Simulation summary

Compound	Symmetry	Functional	Enthalpy of formation [eV/atom]
Sr₆ZnGa	I4/mmm	r2SCAN meta-GGA	-0.15
GdAu2Zn3	P6/mmm	r2SCAN meta-GGA	-0.52
Sr₂ScZrO₆	P2₁/c	r2SCAN meta-GGA	-3.30
ZnHfN₂	P3m1	r2SCAN meta-GGA	-1.17
Nb₆PtGa	I4/mmm	r2SCAN meta-GGA	-0.27
Ag₃BiS₃	R3c	r2SCAN meta-GGA	-0.22
Ba₂ScAsO₆	Fm3̄m	r2SCAN meta-GGA	-2.82
C15H17NO3	P21	r²SCAN+rVV10	-0.20
Na₃SF	Pnma	r2SCAN meta-GGA	-1.91
Ca₆Zn₅Ge	Cmmm	r2SCAN meta-GGA	-0.32
CuAu₂Sn₄	C2/m	r2SCAN meta-GGA	-0.04
Cm2O2(CO3)	Cmcm	r2SCAN meta-GGA	-2.86